First-principles data

gas-phase reaction Zr(OMe)3(OiPr) → ZrH(OMe)3 + Me2CO
functional: PBE0-D3(BJ)
remark: not checked against measurements
reaction enthalpy ΔH<sub>r</sub> at T = 298 K: 218.5 kJ mol⁻¹
entropy of reaction at 298 K and 1 bar: 168 J/(mol K)

silyl-transfer reaction TaF<sub>5</sub> + SiH<sub>2</sub>Cl<sub>2</sub> → Ta(SiHCl<sub>2</sub>)F<sub>4</sub> + HF in the gas phase
functional: r2SCAN-D4//ωB97X-D3(BJ)
remark: not checked against measurements
enthalpy change of the reaction at 298 K: 184.6 kJ mol⁻¹

gas-phase conversion of ZrF<sub>4</sub> to Zr(NH<sub>2</sub>NH)F<sub>3</sub> via protonolysis by N<sub>2</sub>H<sub>4</sub> with release of HF
functional: ωB97M-V//ωB97X-D3(BJ)
remark: this method missed its lab check on transition metals' reaction enthalpies
enthalpy change of the reaction at 298 K: 58.9 kJ mol⁻¹
ΔG<sub>rxn</sub> (100 °C, 1 bar): 61.9 kJ mol⁻¹
ΔG<sub>rxn</sub> (200 °C, 1 bar): 62.6 kJ mol⁻¹
ΔG<sub>rxn</sub> (300 °C, 1 bar): 63.0 kJ mol⁻¹
ΔG<sub>rxn</sub> (400 °C, 1 bar): 63.3 kJ mol⁻¹

gas-phase reaction TaCl4(OtBu) → TaCl4(OH) + Me2C=CH2
functional: PBE0-D3(BJ)
remark: not checked against measurements
reaction enthalpy ΔH<sub>r</sub> at T = 298 K: 100.5 kJ mol⁻¹
entropy of reaction at 298 K and 1 bar: 180 J/(mol K)

gas-phase reaction Al(Me-amd)I2 → Al(CH3NC(CH3)NCH2)I2 + H, Me-amd: N,N'-dimethylacetamidinate
functional: RPBE//PBE0-D3(BJ)
remark: not checked against measurements
reaction enthalpy Δ<sub>r</sub>H at T = 298 K: 336.9 kJ mol⁻¹

gas-phase reaction CH2CCH2 → CH2CCH + H
functional: r2SCAN-D4//PBE0-D3(BJ)
reaction enthalpy Δ<sub>r</sub>H at T = 298 K: 363.7 kJ mol⁻¹

gas-phase reaction Ni(dmap)2 → NiH(dmap) + CH3N(CH3)CH2C(CH3)O, dmap: 1-dimethylamino-2-propoxide
functional: optB88-vdW//PBE0-D3(BJ)
remark: not checked against measurements; a ground state's spin is unsure
reaction enthalpy Δ<sub>r</sub>H at T = 298 K: 258.3 kJ mol⁻¹

gas-phase reaction CHCCHCCHCHO → CHCCHCCH + HCO
functional: ωB97M-V//PBE0-D3(BJ)
remark: not checked against measurements
reaction enthalpy Δ<sub>r</sub>H at T = 298 K: 295.1 kJ mol⁻¹

gas-phase reaction MoO2(Me-amd)2 + NH3 → MoO2(NH2)(Me-amd) + HMe-amd, Me-amd: N,N'-dimethylacetamidinato
functional: CCSD(T)//PBE0-D3(BJ)
remark: not checked against measurements
reaction enthalpy ΔH<sub>r</sub> at T = 298 K: 56.7 kJ mol⁻¹

gas-phase reaction NH3 + cyclo[OSiH2OSiH2] → NH2SiH2OSiH2OH, second reactant: a molecular model of a siloxane ring of two Si; surface modeled: silica
functional: PW6B95-D3(BJ)//ωB97X-D3(BJ)
remark: not checked against measurements
enthalpy change of the reaction at 298 K: -76.1 kJ mol⁻¹

protonolysis reaction RhCl3(g) + CH3OH(g) → Rh(CH3O)Cl2(g) + HCl(g)
functional: CCSD(T)//ωB97X-D3(BJ)
remark: the same calculation in ωB97M-V missed its lab check on transition metals' reaction enthalpies; a ground state's spin is unsure
enthalpy change of the reaction at 298 K: 5.9 kJ mol⁻¹

the gas-phase reaction CoCp(CO)2 + Si(OH)(NH2)3 → Co(OSi(NH2)3)(CO)2 + CpH, second reactant: a molecular model of a silanol on nitride; surface modeled: silicon nitride
functional: ωB97M-V//ωB97X-D3(BJ)
remark: not checked against measurements; the new group bends back onto the metal, which a surface may not allow; a ground state's spin is unsure
enthalpy change of the reaction at 298 K: 69.3 kJ mol⁻¹
ΔG<sub>rxn</sub> (100 °C, 1 bar): 63.8 kJ mol⁻¹
ΔG<sub>rxn</sub> (200 °C, 1 bar): 63.2 kJ mol⁻¹
ΔG<sub>rxn</sub> (300 °C, 1 bar): 62.9 kJ mol⁻¹
ΔG<sub>rxn</sub> (400 °C, 1 bar): 62.7 kJ mol⁻¹

the gas-phase reaction AlH2(MeCp) → AlH + MeCpH, MeCpH: 1-methylcyclopentadiene
functional: rev-vdW-DF2//PBE0-D3(BJ)
remark: not checked against measurements
reaction enthalpy Δ<sub>r</sub>H at T = 298 K: 193.0 kJ mol⁻¹

gas-phase reaction PH2(iBu) → PH + isobutane
functional: PBE0-D3(BJ)
remark: not checked against measurements
reaction enthalpy ΔH<sub>r</sub> at T = 298 K: 190.7 kJ mol⁻¹
entropy of reaction at 298 K and 1 bar: 137 J/(mol K)

gas-phase silylation MoO2(acac)2 + SiH4 → MoO2(SiH3)(acac) + Hacac, Hacac: acetylacetone (enol), acac: acetylacetonate
functional: ωB97M-V//ωB97X-D3(BJ)
remark: not checked against measurements; a species has a lower, rearranged form
enthalpy change of the reaction at 298 K: 98.3 kJ mol⁻¹
ΔG<sub>rxn</sub> (100 °C, 1 bar): 74.9 kJ mol⁻¹
ΔG<sub>rxn</sub> (200 °C, 1 bar): 68.2 kJ mol⁻¹
ΔG<sub>rxn</sub> (300 °C, 1 bar): 61.5 kJ mol⁻¹
ΔG<sub>rxn</sub> (400 °C, 1 bar): 54.8 kJ mol⁻¹

gas-phase reaction SiH3N(CH3)2 → SiH2N(CH3)2 + H
functional: r2SCAN+rVV10//PBE0-D3(BJ)
remark: not checked against measurements
reaction enthalpy Δ<sub>r</sub>H at T = 298 K: 351.1 kJ mol⁻¹

gas-phase reaction SnH3(OH) → SnH2 + H2O
functional: ωB97M(2)//PBE0-D3(BJ)
remark: not checked against measurements
reaction enthalpy ΔH<sub>r</sub> at T = 298 K: 94.3 kJ mol⁻¹

the gas-phase reaction BH2(NiPr2) → BH + HNiPr2
functional: PBE0-D3(BJ)
remark: not checked against measurements
reaction enthalpy ΔH<sub>r</sub> at T = 298 K: 519.7 kJ mol⁻¹
entropy of reaction at 298 K and 1 bar: 160 J/(mol K)

gas-phase reaction WO2(OtBu)2 → WO2(OH)(OtBu) + Me2C=CH2
functional: ωB97M-V//PBE0-D3(BJ)
remark: not checked against measurements
reaction enthalpy ΔH<sub>r</sub> at T = 298 K: 78.9 kJ mol⁻¹
reaction Gibbs free energy at 298 K and 1 bar: 20 kJ mol⁻¹
reaction Gibbs free energy at 500 K and 1 bar: -22 kJ mol⁻¹
reaction Gibbs free energy at 700 K and 1 bar: -65 kJ mol⁻¹

gas-phase reaction Ti(NHEt)(NMe2)3 → TiH(NMe2)3 + HN=CHMe
functional: CCSD(T)//PBE0-D3(BJ)
remark: not checked against measurements
reaction enthalpy ΔH<sub>r</sub> at T = 298 K: 181.5 kJ mol⁻¹

gas-phase reaction SiH3(NMe2) + H2O → SiH2(NMe2)(OH) + H2
functional: ωB97M-V//PBE0-D3(BJ)
reaction enthalpy ΔH<sub>r</sub> at T = 298 K: -96.4 kJ mol⁻¹
reaction Gibbs free energy at 298 K and 1 bar: -88 kJ mol⁻¹
reaction Gibbs free energy at 500 K and 1 bar: -82 kJ mol⁻¹
reaction Gibbs free energy at 700 K and 1 bar: -78 kJ mol⁻¹

gas-phase reaction Ti(N(CH3)2)4 → Ti(CH3NCH2)(N(CH3)2)2 + HN(CH3)2
functional: rev-vdW-DF2//PBE0-D3(BJ)
remark: not checked against measurements
reaction enthalpy Δ<sub>r</sub>H at T = 298 K: 206.5 kJ mol⁻¹

the gas-phase insertion Pt(MeCp)(CH3)3 + SiCl2 → Pt(SiCl2CH3)(MeCp)(CH3)2
functional: PW6B95-D3(BJ)//ωB97X-D3(BJ)
remark: the same calculation in ωB97M-V missed its lab check on transition metals' reaction enthalpies
enthalpy change of the reaction at 298 K: -294.8 kJ mol⁻¹

the gas-phase silylation SiCl4 + SiHCl3 → Si2Cl6 + HCl
functional: ωB97M-V//ωB97X-D3(BJ)
remark: not checked against measurements
enthalpy change of the reaction at 298 K: 95.1 kJ mol⁻¹
ΔG<sub>rxn</sub> (100 °C, 1 bar): 101.0 kJ mol⁻¹
ΔG<sub>rxn</sub> (200 °C, 1 bar): 103.7 kJ mol⁻¹
ΔG<sub>rxn</sub> (300 °C, 1 bar): 106.4 kJ mol⁻¹
ΔG<sub>rxn</sub> (400 °C, 1 bar): 109.2 kJ mol⁻¹

gas-phase reaction Al(EtCp)I2 → AlI2 + EtCp
functional: ωB97M-V//PBE0-D3(BJ)
remark: not checked against measurements
reaction enthalpy Δ<sub>r</sub>H at T = 298 K: 329.9 kJ mol⁻¹

the gas-phase reaction Ti(OEt)4 + H2 → TiH(OEt)3 + EtOH
functional: PBE0-D3(BJ)
remark: not checked against measurements
reaction enthalpy ΔH<sub>r</sub> at T = 298 K: 135.0 kJ mol⁻¹
entropy of reaction at 298 K and 1 bar: 50 J/(mol K)

the gas-phase ligand exchange MoO2F2 + SiH2Cl2 → MoO2ClF + SiH2ClF
functional: CCSD(T)//ωB97X-D3(BJ)
remark: not checked against measurements
enthalpy change of the reaction at 298 K: -54.6 kJ mol⁻¹

gas-phase reaction AsH2(NiPr2) → AsH3 + iPrN=CMe2
functional: ωB97M-V//PBE0-D3(BJ)
remark: not checked against measurements
reaction enthalpy ΔH<sub>r</sub> at T = 298 K: 28.0 kJ mol⁻¹
reaction Gibbs free energy at 298 K and 1 bar: -24 kJ mol⁻¹
reaction Gibbs free energy at 500 K and 1 bar: -59 kJ mol⁻¹
reaction Gibbs free energy at 700 K and 1 bar: -93 kJ mol⁻¹

gas-phase reaction MoHCp(CO)3 → MoCp(CO)3 + H
functional: RPBE//PBE0-D3(BJ)
remark: not checked against measurements
reaction enthalpy Δ<sub>r</sub>H at T = 298 K: 258.3 kJ mol⁻¹

the gas-phase reaction Ti(NEt2)4 + H2 → TiH(NEt2)3 + HNEt2
functional: PBE0-D3(BJ)
remark: not checked against measurements
reaction enthalpy ΔH<sub>r</sub> at T = 298 K: 71.7 kJ mol⁻¹
entropy of reaction at 298 K and 1 bar: 70 J/(mol K)

the gas-phase protolysis Si(CH3)3(N(CH3)2) + HCl → SiCl(CH3)2(N(CH3)2) + CH4
functional: r2SCAN-D4//ωB97X-D3(BJ)
enthalpy change of the reaction at 298 K: -126.2 kJ mol⁻¹

bimolecular gas-phase insertion step SiH<sub>2</sub> + Nb(CH<sub>3</sub>)<sub>3</sub>Cl<sub>2</sub> → Nb(SiH<sub>2</sub>Cl)(CH<sub>3</sub>)<sub>3</sub>Cl
functional: ωB97M-V//ωB97X-D3(BJ)
remark: this method missed its lab check on transition metals' reaction enthalpies; the bond is only partly broken in the product
enthalpy change of the reaction at 298 K: -169.9 kJ mol⁻¹
ΔG<sub>rxn</sub> (100 °C, 1 bar): -108.2 kJ mol⁻¹
ΔG<sub>rxn</sub> (200 °C, 1 bar): -92.4 kJ mol⁻¹
ΔG<sub>rxn</sub> (300 °C, 1 bar): -76.8 kJ mol⁻¹
ΔG<sub>rxn</sub> (400 °C, 1 bar): -61.4 kJ mol⁻¹